First-principles data

compound; symmetry; case; theory; remark; result
Sr4CdHgP2As2; Pm; -; r2SCAN; -; minimum optical phonon frequency ω_min at the Γ point (imaginary modes negative) 22.10 cm⁻¹
BiAgEu; P6_3mc; -; SevenNet-0 (machine-learned potential); -; minimum optical phonon frequency ω_min at the Γ point (imaginary modes negative) 49.00 cm⁻¹
AgMgP; P4/nmm; -; PBEsol; -; minimum optical phonon frequency ω_min at the Γ point (imaginary modes negative) 64.91 cm⁻¹
RhNaCl6; R-3; -; r2SCAN; -; minimum optical phonon frequency ω_min at the Γ point (imaginary modes negative) 80.24 cm⁻¹
VMoS2Se2; P3m1; P = 4 GPa; r2SCAN+D3(BJ); -; minimum optical phonon frequency ω_min at the Γ point (imaginary modes negative) 40.13 cm⁻¹
Sr9Te2Se; C2/m; -; PBEsol; -; minimum optical phonon frequency ω_min at the Γ point (imaginary modes negative) 31.88 cm⁻¹
FeCuI4; I-4; -; r2SCAN; not the ground state; minimum optical phonon frequency ω_min at the Γ point (imaginary modes negative) 40.22 cm⁻¹
In4PAs3; Pmm2; -; PBEsol; -; "minimum optical phonon frequency ω_min at the Γ point (imaginary modes negative) 47.86 cm⁻¹; average κL at 300 K 23.60 W/(m·K); average lattice thermal conductivity of the isotopically pure crystal at 300 K 23.65 W/(m·K)"
CaRb2Cl2I2; I4/mmm; P = 1.5 GPa; r2SCAN; -; "minimum optical phonon frequency ω_min at the Γ point (imaginary modes negative) 35.57 cm⁻¹; average ε∞ 2.916; isotropically averaged refractive index n(λ → ∞) 1.708; linear birefringence (e-ray index minus o-ray index) 0.042"
Au2RbPS4; I222; -; HISS+SOC; -; minimum optical phonon frequency ω_min at the Γ point (imaginary modes negative) 24.70 cm⁻¹
boron monoselenide (BSe); R-3m; -; LDA; -; minimum optical phonon frequency ω_min at the Γ point (imaginary modes negative) 128.3 cm⁻¹
chlorine azide (N3Cl); Cmc2_1; P = 2 GPa; PET-OMAD-S+D3(BJ) (machine-learned potential); doubtful: it relaxed to a cell whose proportions differ from the given one's by over 8%; minimum optical phonon frequency ω_min at the Γ point (imaginary modes negative) 86.72 cm⁻¹
Co5Nb; F-43m; P = 6 GPa; PBEsol; -; minimum optical phonon frequency ω_min at the Γ point (imaginary modes negative) 75.30 cm⁻¹
Mo5V3; P4/mmm; -; HSE06; -; minimum optical phonon frequency ω_min at the Γ point (imaginary modes negative) 61.70 cm⁻¹
PdPtAgTa; I-4m2; -; PBEsol; -; "minimum optical phonon frequency ω_min at the Γ point (imaginary modes negative) 113.5 cm⁻¹; phonon-induced electrical resistivity parallel to the basal plane at 300 K 33.82 uOhm cm; c-axis resistivity due to electron-phonon scattering at 300 K 136.1 uOhm cm; electron-phonon coupling strength λ 0.516; 300 K electron mean free path 3.910 nm"
Sn3S2Se4; P-3m1; -; HSE06+D3; -; minimum optical phonon frequency ω_min at the Γ point (imaginary modes negative) 18.23 cm⁻¹
SnZnCo2; Fm-3m; -; PET-OMat-S (machine-learned potential); -; minimum optical phonon frequency ω_min at the Γ point (imaginary modes negative) 172.0 cm⁻¹
AuCuIn2; Amm2; -; r2SCAN; -; minimum optical phonon frequency ω_min at the Γ point (imaginary modes negative) 50.70 cm⁻¹
defect chalcopyrite cadmium gallium telluride; -; -; PBEsol; -; "minimum optical phonon frequency ω_min at the Γ point (imaginary modes negative) 49.92 cm⁻¹; average κL at 300 K 2.697 W/(m·K); 300 K lattice thermal conductivity (LTC) transverse to the c axis 2.512 W/(m·K); lattice thermal conductivity κL along c at 300 K 3.066 W/(m·K); average lattice thermal conductivity of the isotopically pure crystal at 300 K 2.735 W/(m·K)"
Al2CuNi2; P3m1; -; PBEsol; -; "minimum optical phonon frequency ω_min at the Γ point (imaginary modes negative) 140.0 cm⁻¹; phonon-induced electrical resistivity parallel to the basal plane at 300 K 9.261 uOhm cm; c-axis resistivity due to electron-phonon scattering at 300 K 20.70 uOhm cm; electron-phonon coupling strength λ 0.401; 300 K electron mean free path 7.706 nm"
Ag2BaSi2; I4/mmm; -1% (110) biaxial strain; HSE06; -; minimum optical phonon frequency ω_min at the Γ point (imaginary modes negative) 71.17 cm⁻¹
ScRb2CsP2O8; P-3m1; -; SevenNet-l3i5 (machine-learned potential); -; minimum optical phonon frequency ω_min at the Γ point (imaginary modes negative) 36.37 cm⁻¹
Al3GaP2As2; Pmm2; -; r2SCAN; -; "minimum optical phonon frequency ω_min at the Γ point (imaginary modes negative) 84.23 cm⁻¹; average κL at 300 K 41.09 W/(m·K); average lattice thermal conductivity of the isotopically pure crystal at 300 K 41.55 W/(m·K)"
Zr2CN4; P-3m1; -; PBEsol; -; "minimum optical phonon frequency ω_min at the Γ point (imaginary modes negative) 148.2 cm⁻¹; average ε∞ 7.051; average κL at 300 K 5.205 W/(m·K); 300 K lattice thermal conductivity (LTC) transverse to the c axis 5.679 W/(m·K); lattice thermal conductivity κL along c at 300 K 4.256 W/(m·K); average lattice thermal conductivity of the isotopically pure crystal at 300 K 5.250 W/(m·K)"
ZnYNS; R-3m; -; r2SCAN+D3(BJ); -; minimum optical phonon frequency ω_min at the Γ point (imaginary modes negative) 55.38 cm⁻¹
ZrTeS4; P2/m; +5.4% shear strain between [100] and [010]; LDA; -; minimum optical phonon frequency ω_min at the Γ point (imaginary modes negative) 55.20 cm⁻¹
CaGeTe2; P4/mmm; -; PET-MAD-S 1.6 (machine-learned potential); -; minimum optical phonon frequency ω_min at the Γ point (imaginary modes negative) -120.1 cm⁻¹
AlGaNP; P3m1; +3% strain applied along the [0001] axis; PBEsol; -; minimum optical phonon frequency ω_min at the Γ point (imaginary modes negative) 113.8 cm⁻¹
Au2RbK2CsP2; Pm; -2% (001) biaxial strain; PET-MAD-S 1.6 (machine-learned potential); -; minimum optical phonon frequency ω_min at the Γ point (imaginary modes negative) 50.13 cm⁻¹
B2NP; P3m1; -; HSEsol; -; minimum optical phonon frequency ω_min at the Γ point (imaginary modes negative) 283.8 cm⁻¹
CH4; I-43m; -; vdW-DF3-opt2; doubtful: the pseudopotential, basis or grid may have caused an error; minimum optical phonon frequency ω_min at the Γ point (imaginary modes negative) 166.0 cm⁻¹
Li3PTe4; P-43m; -; PBEsol; -; "minimum optical phonon frequency ω_min at the Γ point (imaginary modes negative) 31.98 cm⁻¹; linear birefringence (e-ray index minus o-ray index) 0.000"